r²SCAN+rVV10 predicts that the (213) surface of AgPN2 (I-42d) (remark: may be polar) has a surface energy per unit area of 1.92 J m⁻².
DFT (r2SCAN) gives a (111̄)-oriented surface of triclinic MoLuO₄ (P1̄, no. 2) a surface energy per unit area of 0.73 J m⁻².
DFT (r2SCAN) gives a (001)-oriented surface of tetragonal NbTi₄C₄ (I4/m, no. 87) a surface energy per unit area of 1.85 J m⁻².
r²SCAN+rVV10 gives the (0001) surface of laitakarite (Bi4Se3) (R-3m) a surface energy per unit area of 0.21 J m⁻².
DFT (r2SCAN) predicts that a (101̄0)-oriented surface of MAX-phase GaTi₂N has a surface energy per unit area of 1.76 J m⁻².
r²SCAN+rVV10 gives the (11-26) surface of CdIn4As4Se (R3m) a surface energy per unit area of 0.84 J m⁻².
DFT (r2SCAN) predicts that a (011)-oriented surface of monoclinic AlScCaSiO₆ (P2₁/c, no. 14) has a surface energy per unit area of 1.10 J m⁻².
DFT (r2SCAN) predicts that a (001)-oriented surface of tetragonal Cd₂SiS₄ (I4̄, no. 82) has a surface energy per unit area of 0.52 J m⁻².
DFT (r2SCAN) predicts that a (103)-oriented surface of tetragonal Zn₂SiTe₄ (I4̄, no. 82) (remark: may be polar) has a surface energy per unit area of 0.40 J m⁻².
DFT (r2SCAN) gives a (010)-oriented surface of orthorhombic Rb₂Te₂ (Pbam, no. 55) a surface energy per unit area of 0.15 J m⁻².
r²SCAN+rVV10 gives a (001)-oriented surface of monoclinic Al₂Cu₂TeSe₃ (C2, no. 5) a surface energy per unit area of 0.56 J m⁻².
DFT (r2SCAN) gives the (110) surface of BaHg (Pm-3m) a surface energy per unit area of 0.46 J m⁻².
DFT (r2SCAN) gives the (011) surface of NaErP2S6 (P-1) a surface energy per unit area of 0.14 J m⁻².
r²SCAN+rVV10 predicts that a (100)-oriented surface of bcc antimony (remark: perhaps lowered by a distortion) has a surface energy per unit area of 0.20 J m⁻².
DFT (r2SCAN) predicts that a (213̄0)-oriented surface of hexagonal NbBaS₃ (P6₃/mmc, no. 194) has a surface energy per unit area of 0.33 J m⁻².
DFT (r2SCAN) predicts that the (203) surface of Y4Co3Ga16 (P4/mmm) (no spin) has a surface energy per unit area of 1.37 J m⁻².
DFT (r2SCAN) predicts that a (101)-oriented surface of tetragonal Cs₃IO₅ (P4/nmm, no. 129) has a surface energy per unit area of 0.25 J m⁻².
DFT (r2SCAN) gives a (201)-oriented surface of orthorhombic Sn₂BaO₅ (Pbam, no. 55) a surface energy per unit area of 0.88 J m⁻².
DFT (r2SCAN) predicts that a (113)-oriented surface of tetragonal AlCo₄Fe₃ (P4/mmm, no. 123) has a surface energy per unit area of 2.80 J m⁻².
r²SCAN+rVV10 gives a (101)-oriented surface of tetragonal Sr₂Sb (I4/mmm, no. 139) a surface energy per unit area of 0.61 J m⁻².
DFT (r2SCAN) gives a (0001)-oriented surface of hexagonal Nb₅Ge₃C (P6₃/mcm, no. 193) a surface energy per unit area of 2.15 J m⁻².
DFT (r2SCAN) predicts that the (001) surface of Rb2BaNb2O7 (C2/m) has a surface energy per unit area of 0.16 J m⁻².
r²SCAN+rVV10 gives a (102)-oriented surface of tetragonal In₃AuZr₄ (P4/mmm, no. 123) a surface energy per unit area of 1.82 J m⁻².
DFT (r2SCAN) predicts that a (112̄1)-oriented surface of Fe2P-type Pd₂Ge has a surface energy per unit area of 1.27 J m⁻².
DFT (r2SCAN) predicts that the (301) surface of ZnInGeAs3 (C222) has a surface energy per unit area of 0.62 J m⁻².
DFT (r2SCAN) predicts that a (110)-oriented surface of orthorhombic Ni₃Ta₂S₈ (Pbam, no. 55) (ISPIN = 1) has a surface energy per unit area of 0.19 J m⁻².
DFT (r2SCAN) predicts that the (100) surface of Pd (Fm-3m) has a surface energy per unit area of 1.75 J m⁻². In experiments on Pd (fcc, Fm-3m), the mean surface energy is 2.1 J/m².
DFT (r2SCAN) predicts that a (001)-oriented surface of orthorhombic Ga₃CoZr₄ (Pmm2, no. 25) has a surface energy per unit area of 1.58 J m⁻².
DFT (r2SCAN) predicts that the (0001) surface of Mg2NCl (R-3m) (remark: may be polar) has a surface energy per unit area of 1.61 J m⁻².
DFT (r2SCAN) gives the (001) surface of AgNiPd2O6 (C2/m) a surface energy per unit area of 0.49 J m⁻².
DFT (r2SCAN) predicts that a (110)-oriented surface of tetragonal Nb₂Ti₂BaO₆ (P4/mmm, no. 123) has a surface energy per unit area of 1.34 J m⁻².
r²SCAN+rVV10 gives a (101̄4)-oriented surface of rhombohedral Bi₂GeSe₄ (R3m, no. 160) (remark: may be polar) a surface energy per unit area of 0.50 J m⁻².